{"compound": "La2Rh3As (lanthanum rhodium arsenide)", "space_group": "R-3m", "method": "r²SCAN", "ħω_p [eV]": 4.11, "root-mean-square Fermi velocity [×10⁵ m/s]": 4.29, "product of resistivity and mean free path [×10⁻¹⁶ Ω m²]": 14.5, "ωp,min [eV]": 3.44, "max. plasma freq. [eV]": 5.19, "electrical resistivity times electron mean free path (ρ·λ) for transport along the best axis [×10⁻¹⁶ Ω m²]": 9.71}
{"compound": "Nb-Ru-Pt compound Nb14RuPt", "space_group": "Cmmm", "method": "r²SCAN", "stiffness coefficient c44 [GPa]": 84.6, "stiffness coefficient c55 [GPa]": 51.2, "stiffness coefficient c66 [GPa]": 30.0}
{"compound": "La4ScTe5 (lanthanum scandium telluride)", "space_group": "R-3m", "method": "r²SCAN+rVV10", "stiffness coefficient c11 [GPa]": 94.2, "stiffness coefficient c12 [GPa]": 33.2, "stiffness coefficient c13 [GPa]": 56.5, "stiffness coefficient c33 [GPa]": 78.7, "stiffness coefficient c44 [GPa]": 50.6, "stiffness coefficient c14 [GPa]": 27.3}
{"compound": "MoGaGe (molybdenum gallium germanide)", "space_group": "P3212", "method": "r²SCAN", "stiffness coefficient c11 [GPa]": 328, "stiffness coefficient c12 [GPa]": 75.2, "stiffness coefficient c13 [GPa]": 92.9, "stiffness coefficient c33 [GPa]": 406, "stiffness coefficient c44 [GPa]": 106, "stiffness coefficient c15 [GPa]": -3.1}
{"compound": "Ca3NiIn3Ge2 (calcium nickel indium germanide)", "space_group": "P-62m", "method": "r²SCAN", "calculated Eg [eV]": 0.00}
{"compound": "Zn3MnF8 (zinc manganese fluoride)", "space_group": "Cm", "method": "r²SCAN+U", "conduction-band effective mass [m_0]": 0.52}
{"compound": "La2Cu4AuGe3 (lanthanum copper gold germanide)", "space_group": "P-4m2", "method": "r²SCAN", "ħω_p [eV]": 4.22, "root-mean-square Fermi velocity [×10⁵ m/s]": 5.95, "product of resistivity and mean free path [×10⁻¹⁶ Ω m²]": 18.6, "ωp,min [eV]": 3.21, "max. plasma freq. [eV]": 4.64, "electrical resistivity times electron mean free path (ρ·λ) for transport along the best axis [×10⁻¹⁶ Ω m²]": 15.9}
{"compound": "Fe-Rh-Pd compound FeRh5Pd2", "space_group": "I4/mmm", "method": "r²SCAN", "ħω_p [eV]": 5.17, "root-mean-square Fermi velocity [×10⁵ m/s]": 3.70, "product of resistivity and mean free path [×10⁻¹⁶ Ω m²]": 7.68, "ωp,min [eV]": 4.16, "max. plasma freq. [eV]": 5.60, "electrical resistivity times electron mean free path (ρ·λ) for transport along the best axis [×10⁻¹⁶ Ω m²]": 6.71}